Calculated properties

ZrCoAs (zirconium cobalt arsenide) (Pnma, no. 62) by r²SCAN (remark: the magnetic order is undecided) → magnetic moment per atom 0.00 μB per atom
ZnGeSe3 (P2221) by r²SCAN → magnetic moment per atom 0.00 μB per atom
FeCoNi2 (P4/mmm) by r²SCAN → magnetic moment per atom 1.50 μB per atom
AgHg (Pmma) by GGA-PBEsol → magnetic moment per atom 0.00 μB per atom
Al₆GeO₄₈Si₁₆Tc (P1, no. 1) by r²SCAN+rVV10 (remark: the magnetic order is undecided) → magnetic moment per atom 0.04 μB per atom
SnBi4Po7 (P-3m1) by rev-vdW-DF2 → magnetic moment per atom 0.00 μB per atom
CN₆Ti₄ (Immm, no. 71) by r²SCAN (remark: the magnetic order is undecided) → magnetic moment per atom 0.06 μB per atom
hafnium digermanide (P4/nmm, no. 129) by r²SCAN → magnetic moment per atom 0.00 μB per atom